Task: estimate the one-shot HSE06 on r2SCAN+rVV10 orbitals and geometries result for a free-standing wurtzite (P6_3mc) AlN(0001) slab with 7 cation layers (p(2×2), +P face capped with 3 OH⁻ and −P face with 3 H⁺, 1 Y on Al sites per 33 Å², dopants in the top cation layer of the +P face) (remark: not checked against measurements; includes a lasting rearrangement of the host).
Answer: solution energy (taking up rock-salt YN and giving off wurtzite AlN) -1.157 eV per Y

Task: estimate the HISS + one-dimensional multiphonon theory with HSE06 coupling result for the oxygen–vacancy complex (O_C–Va_C) in carbon [Fd-3m] (net spin moment: 0 μB for charge +2, 1 μB for charge +1) (remark: may be a broken-symmetry spin state; such values missed their lab check badly, and real capture can be far faster).
Answer: σp (direct multiphonon, 300 K, q = +1) 4.7e-19 cm²

Task: estimate the ωB97M-V/SMD//B3LYP-D4 result for the intermediate in the aqueous cleavage of the Si-C bond of Si(OH)F2-CH2SiH3 (a cluster model of SiC or SiCO) by H3PO4 (3 further explicit waters, etchant at 1 mol/L, associative path; at this point: adduct).
Answer: WBI(Si–C_leaving) 0.77, central Si atomic charge (IAO) 1.87 e and IAO charge on the leaving C -1.12 e

Q: What does PBEsol ΔSCF on r2SCAN geometries give for Be on Ga's site next to a vacancy of As in CuAu-I ordered InGaAs2 [P-4m2] (In and Ga in alternate (001) planes (the real alloy is mostly random), charge 0, atom: In with 3 As at 2.68 to 2.75 Å and 1 In at 3.02 Å, 2.1 Å from the defect) (remark: such values missed their lab check, which had only other elements; one k-point can split like atoms by about 0.3 eV)?
A: The EB(In 3d) − EB(In 3d, perfect crystal) is -0.07 eV.

Task: estimate the r2SCAN+rVV10 result for layered hexagonal (held flat) AlN with In on 16.7% of the cation sites and Y on 16.7% of the cation sites (stress-free, one quasi-random Al32In8Y8N48 cell).
Answer: effective coordination of N atoms 4.0 and mean interatomic distance from N to its bonded neighbors 2.016 Å

Q: What does DFT-r2SCAN give for an In atom (neighbours O at 1.99, 2.02, 2.15 and 2.18 Å; nearest metal Zn at 3.09 Å; 1.69 Å from the defect) at an O vacancy (charge +2; the missing O was bonded to 2 In and 1 Zn; nearest metals In at 1.7 Å, In at 2.4 Å, Zn at 2.8 Å, Ga at 3.1 Å and Zn at 3.5 Å) in amorphous indium gallium zinc oxide with an atomic ratio of In:Ga:Zn = 2:1:2 (remark: not checked against measurements; a learned potential made the glass; without the cell's charged background, about 0.2 eV higher per unit of positive charge; with the core hole its sign may differ)?
A: The ΔEB(In 1s, initial state) with respect to the pristine-film In average is 0.49 eV and the initial-state indium 1s core-electron binding energy minus that of the same atom without the defect is 0.55 eV.

Task: estimate the r2SCAN molecular dynamics result for a recoiling B atom in BN (hexagonal BN structure, bonded to 3 N, 192-atom cell at 0 K, at r2SCAN+rVV10's lattice, kicked along [-0.54 -0.46 1 0.4], 43° from pointing at a bonded neighbour, on a line that passes 0.8 Å from the B atom 5.0 Å ahead).
Answer: greatest distance of the primary recoil atom from its original site for an initial kinetic energy of 11.9 eV 1.26 Å, greatest distance of the primary recoil atom from its original site for an initial kinetic energy of 14.3 eV 1.49 Å, greatest distance of the primary recoil atom from its original site for an initial kinetic energy of 17.2 eV 1.84 Å, greatest distance of the primary recoil atom from its original site for an initial kinetic energy of 20.6 eV 2.39 Å, greatest distance of the primary recoil atom from its original site for an initial kinetic energy of 24.8 eV 3.17 Å and greatest distance of the primary recoil atom from its original site for an initial kinetic energy of 29.7 eV 3.87 Å

Q: What does r2SCAN+rVV10 give for one adsorbed Rh atom on an Pt(111) substrate (remark: this method missed its lab check on metal adatoms; the program warned about an electronic state)?
A: The E_ads (vs. isolated atom, negative = bound) is -4.167 eV.

Task: estimate the DFT-r2SCAN result for F_N near the Al2O3/GaN(0001) interface (0.4 Å from the Al2O3/Ga-face GaN(0001) interface (interface 1), on the GaN side) (remark: one site in one model; one charge is only metastable; includes a wider rearrangement of the stack; the same calculation in HSE06 missed its lab check).
Answer: energy of the 0/-1 transition level relative to the valence-band edge of GaN 2.98 eV, energy of the 0/-2 transition level relative to the valence-band edge of GaN 2.70 eV and energy of the -1/-2 transition level relative to the valence-band edge of GaN 2.43 eV

Q: What does DFT (LDA) give for anatase TiO2 with 2 W for Ti and 1 Ti vacancy in 16 formula units (lowest arrangement found, stress-free) (remark: the same calculation in r2SCAN+rVV10 missed its lab check; these methods wrongly put other TiO2 phases below rutile)?
A: The relative phase energy E − E(rutile) is 7.0 meV per formula unit.

Q: What does DFT-HSE06 give for an As-vacancy defect close to the Al2O3-on-InAs(001) interface (InAs termination: In) (8.2 Å into the InAs from interface 2, the lower cation-terminated (001) face of InAs against Al2O3, at a site bonded to 4 In) (remark: one site in one model; one charge is only metastable; this method missed its lab check)?
A: The Franck–Condon (vertical) charge transition level, +1 → 0, above the InAs valence band edge is 1.08 eV, the reorganisation energy released in charge state 0 after vertical charge transition from +1 is 0.34 eV, the Franck–Condon (vertical) charge transition level, 0 → +1, above the InAs valence band edge is 0.34 eV, the reorganisation energy released in charge state +1 after vertical charge transition from 0 is 0.40 eV and the ΔQ between the relaxed geometries of charge states +1 and 0 is 9.0 amu^½ Å.

Q: What does harmonic transition-state theory on optB88-vdW//rev-vdW-DF2 give for the reaction Rh(C2H4)2(acac)* → Rh(C2H4)2* + acac* on Rh(111) precovered with 5.7 NH per nm² (1.57 nm² cell, acac: acetylacetonate) (remark: the same calculation in rev-vdW-DF2 missed its lab check on clean surfaces' barriers; the barrier may be far too high, as the path may not begin at the reactant's lowest pose; may be too fast, as any rise to the separated fragments isn't counted)?
A: The log10 k_fwd (s⁻¹) at 200 °C is 0.0, the log10 k_fwd (s⁻¹) at 300 °C is 2.0 and the log10 k_fwd (s⁻¹) at 400 °C is 3.4.

Q: What does DFT-r2SCAN give for a vacancy of Si next to interstitial F in 4H-SiC [P63mc] (in its lowest form at each charge) (remark: not checked against measurements)?
A: The relaxation volume of the defect with charge -2, electron chemical potential at the VBM is 8.8 Å^3, the defect relaxation volume in charge state -2 at EF = E_CBM is 8.0 Å^3, the slope of defect formation energy vs. (001) biaxial tensile strain, charge state -2, Fermi level at VBM is -141 meV/%, the minimum ∂E_form/∂ε over orientations, uniaxial tension along [100] with lateral relaxation, charge state -2, Fermi level at Ev is -74 meV/% and the max ∂E_form/∂ε for [100] uniaxial stress, tension positive, maximum taken over orientations, charge state q = -2, εF = VBM is -48 meV/%.

Q: What does HSE06 on r2SCAN geometries give for a single interstitial Ir atom in a-Al2SiO5 (net charge -1, Fermi energy at midgap, cell average over ground-state sites) (remark: not checked against measurements; a learned potential made the glass)?
A: The solution energy relative to a free Ir atom is -1.62 eV.

Task: estimate the r2SCAN with a full core hole result for an O atom (neighbours Zn at 1.94 Å (which has 4 O), In at 2.04 Å (5 O), In at 2.05 Å (5 O); 3.08 Å from the defect) at an O vacancy (charge 0; the missing O was bonded to 2 In and 1 Zn; nearest metals Zn at 1.7 Å, In at 1.9 Å, In at 2.1 Å, In at 3.3 Å and Zn at 3.5 Å) in amorphous indium gallium zinc oxide with an atomic ratio of In:Ga:Zn = 2:1:3 (convolved with a 1 eV broadening function, energies calibrated on the observed peak of ZnO) (remark: not checked against measurements; a learned potential made the glass; it may ionize in a larger cell).
Answer: cross section at the 1st of 2 maxima in the O K-edge NEXAFS spectrum 0.66 Mb and σ_abs at O K-edge peak 2 of 2 0.92 Mb

Task: estimate the ωB97X-D3(BJ) result for gaseous Ti(SiH2CH3)(CH3)Cp2.
Answer: dipole moment 2.97 D

Q: What does RPBE on r2SCAN geometries give for Pt-for-Hf substitution in amorphous Hf41Si11N48 (mean of the per-site values) (remark: not checked against measurements; a learned potential made the glass; some hops differ from the host atom's; some hops don't start from their lowest state; some hops end in hardly any well; sites were chosen for an easy hop of the host's atom)?
A: The activation energy of the vacancy hop relative to that of Hf itself (difference in barriers minus vacancy binding) is 0.04 eV.

Q: What does HISS give for Al on Zr's site near the interface of amorphous ZrO2 on amorphous Al2O3 (2.7 Å into the amorphous ZrO2 from interface 1, at a site bonded to 8 O, Fermi level at the VBM of amorphous ZrO2, against fcc Al and hcp Zr) (remark: one site in one model; not converged with the cell's size; a hybrid's energy for a metal is a doubtful reference; not checked against measurements)?
A: The formation energy of the -1 charge state is 6.38 eV.

Q: What does DD-PBE0 on HSE06 geometries give for the tantalum–hydrogen complex (Ta_Hf–H_i) in monoclinic hafnium dioxide [P2_1/c] (charge +1, spin 1/2, about C1 symmetry, nucleus: H with 1 O at 0.98 Å and 1 Ta at 2.35 Å, part of the defect, 2.35 Å from the atom with the most spin) (remark: this charge is never the stable one)?
A: The ¹H Fermi contact coupling is 20.3 MHz, the T(¹H) (A∥ = A_iso + 2T) is 4.82 MHz and the Voronoi atomic spin population ρ is 0.021 electrons.

Task: estimate the r2SCAN molecular dynamics result for one impact of a neutral 25 eV Ar atom on initially bare TiN(100), after adding 8.4 O per nm² (incident along the normal, aimed at a point 0.1 Å from the highest Ti atom, on a line that passes 0.10 Å from Ti at the top and 1.90 Å from O 0.2 Å above the top, slab at 0 K) (remark: not checked against measurements; one trajectory, not a mean).
Answer: N_broken, slab bonds still broken between remaining atoms after relaxing 2 and count of newly formed bonds among the remaining slab atoms after relaxation 1

Task: estimate the harmonic transition-state theory on optB88-vdW//rev-vdW-DF2 result for AlH(CH3)2* → Al(CH3)2* + H* over Al-terminated RuAl(100) in the presence of 11.2 CO per nm² (lateral cell area: 1.07 nm²) (remark: the same calculation in rev-vdW-DF2 missed its lab check on clean surfaces' barriers; the layer rearranges into a higher form than its reference, and a lower one may exist; an adsorbed state may be short-lived; the surface itself rearranges).
Answer: log₁₀(k_−1/s⁻¹), reverse step, per site with θ = 1 for each reacting adsorbate, T = 300 °C 4.0

Task: estimate the DD-PBE0 on HSE06 geometries result for the silicon–zirconium complex (Si_Al–Zr_Al) in 2H-aluminium nitride (charge +1, spin 1/2, about C1 symmetry, nucleus: Al with 4 N at 1.87 to 1.92 Å, 2.99 Å from the atom with the most spin).
Answer: quadrupole coupling constant CQ(²⁷Al) -3.91 MHz and Voronoi atomic spin population ρ 0.013 electrons

Task: estimate the RPBE//rev-vdW-DF2 result for *HCN → *CH + *N on the Si/Ti-terminated Ti5Si3(0001) facet (remark: the program warned about an electronic state).
Answer: activation barrier relative to the adsorbed reactant 1.60 eV and transition-state level on the energy profile, with the gas-phase reactant as zero -1.63 eV

Q: What does r2SCAN molecular dynamics give for one impact of a neutral 50 eV Ar atom on bare α-quartz SiO2(0001) with surface bonds closed into ≡Si–O–Si≡ bridges (incident along the normal, aimed at a point 0.1 Å from the highest Si atom, on a line that passes 1.57 Å from O at the top and 1.51 Å from O 0.1 Å below the top, slab at 0 K, depths below the host's highest atom, negative above it) (remark: one trajectory, not a mean)?
A: The r(projectile–nearest atom) at t = 0.8 fs is 3.49 Å, the r(projectile–nearest atom) at t = 5 fs is 2.93 Å, the r(projectile–nearest atom) at t = 9.2 fs is 2.41 Å, the r(projectile–nearest atom) at t = 13.6 fs is 1.82 Å, the r(projectile–nearest atom) at t = 18.9 fs is 1.35 Å and the r(projectile–nearest atom) at t = 20.1 fs is 1.38 Å.